Simulation summary

PET-OMAD-S+D3(BJ) (machine-learned potential) predicts that tetragonal ordered Al0.5Ga0.5BP2 (space group P-42m, tetragonal) (remark: doubtful: the cell and its end members may not have kept one structure) has an E_mix (ref. AlGa3P4 and AlB3P4, both P-43m) of 54.48 meV/atom.